single Ru atom on freestanding pristine monolayer 1H-MoS₂ was studied in RPBE on r2SCAN+rVV10 geometries (remark: not checked against measurements; assumes that the spin changes freely), where its barrier to pass through the sheet from where it lands equals 3.54 eV.